When Na$_{3}$ReO$_{5}$ in P3$_{1}$21 is calculated with r2SCAN meta-GGA, the highest polar longitudinal frequency is 894 cm-1. When BaIn$_{2}$Te$_{4}$ in I422 is calculated with r²SCAN and r²SCAN+rVV10, the highest polar longitudinal frequency is 181 cm-1. We ran r²SCAN and r²SCAN+rVV10 on HoSI in Pmmn and found that its highest polar longitudinal frequency is 339 cm-1. When FeAs$_{2}$O$_{6}$ in C2/m is calculated with r²SCAN+U and HSE06, the highest polar longitudinal frequency is 777 cm-1. We ran r²SCAN+U and HSE06 on cryolite-type sodium hexafluorovanadate(III) and found that its highest polar longitudinal frequency is 611 cm-1. When MgW$_{4}$O$_{12}$ in P1 is calculated with r²SCAN+U and HSE06, the highest polar longitudinal frequency is 969 cm-1. We ran r²SCAN+U+rVV10 and HSE06 on Fe(NH3)2C2O4 in C2/c and found that its highest polar longitudinal frequency is 3493 cm-1. When Lu2O3 in R-3c is calculated with r2SCAN meta-GGA, the highest polar longitudinal frequency is 609 cm-1. When Al$_{2}$Ge$_{2}$O$_{7}$ in C2/c is calculated with r2SCAN meta-GGA, the highest polar longitudinal frequency is 1037 cm-1. We ran r2SCAN meta-GGA on RuSeS in Pmn21 and found that its highest polar longitudinal frequency is 398 cm-1. When TiGeO$_{4}$ in I-4m2 is calculated with r2SCAN meta-GGA, the highest polar longitudinal frequency is 846 cm-1. When W3MoSe6S2 in P3m1 is calculated with r²SCAN and r²SCAN+rVV10, the highest polar longitudinal frequency is 423 cm-1. We ran r2SCAN meta-GGA on yttrium oxyborate in Cmc2$_{1}$ and found that its highest polar longitudinal frequency is 929 cm-1. We ran r²SCAN and PBEsol+U on La6MnGe2S14 in P3 and found that its highest polar longitudinal frequency is 435 cm-1. When CdBe$_{4}$Te$_{5}$ in I-4m2 is calculated with r²SCAN and r²SCAN+rVV10, the highest polar longitudinal frequency is 504 cm-1. When Ag$_{2}$GeSiS$_{4}$ in Pmn2$_{1}$ is calculated with r2SCAN meta-GGA, the highest polar longitudinal frequency is 548 cm-1. We ran r²SCAN and r²SCAN+rVV10 on zirconium chloride in P2/c and found that its highest polar longitudinal frequency is 432 cm-1. When Sn$_{2}$O(C$_{4}$O$_{4}$)·H$_{2}$O in C2/m is calculated with r²SCAN and r²SCAN+rVV10, the highest polar longitudinal frequency is 3188 cm-1. When CrTiVSe4 in Cm is calculated with r²SCAN and PBEsol+U, the highest polar longitudinal frequency is 310 cm-1. We ran r²SCAN and r²SCAN+rVV10 on Cs2Hg3I8 in Cm and found that its highest polar longitudinal frequency is 162 cm-1. When stannum indium sulfide in R3m is calculated with r2SCAN meta-GGA, the highest polar longitudinal frequency is 353 cm-1. We ran r2SCAN meta-GGA on Ca$_{2}$LaVN$_{4}$ in Pmn2$_{1}$ and found that its highest polar longitudinal frequency is 810 cm-1. We ran r2SCAN meta-GGA on KAg3Se2 in C2/m and found that its highest polar longitudinal frequency is 171 cm-1. We ran r2SCAN meta-GGA on NaS2 in I-42d and found that its highest polar longitudinal frequency is 470 cm-1. We ran r2SCAN meta-GGA on La$_{3}$CuO$_{2}$S$_{3}$ in Pnma and found that its highest polar longitudinal frequency is 498 cm-1. When cubic indium digermanate is calculated with r2SCAN meta-GGA, the highest polar longitudinal frequency is 743 cm-1. We ran r2SCAN meta-GGA on Zn3V2O8 in Cmce and found that its highest polar longitudinal frequency is 929 cm-1. When SrSnSi3O9 in P-6c2 is calculated with r2SCAN meta-GGA, the highest polar longitudinal frequency is 1119 cm-1. We ran r²SCAN and r²SCAN+rVV10 on Ca$_{6}$Se$_{5}$S in C2/m and found that its highest polar longitudinal frequency is 288 cm-1. We ran r2SCAN meta-GGA on BaSrAg2S2F2 in P4mm and found that its highest polar longitudinal frequency is 366 cm-1. When Zr$_{3}$O$_{3}$N$_{2}$ in Cmcm is calculated with r2SCAN meta-GGA, the highest polar longitudinal frequency is 782 cm-1. When lithium aluminum molybdate in P-1 is calculated with r2SCAN meta-GGA, the highest polar longitudinal frequency is 1031 cm-1.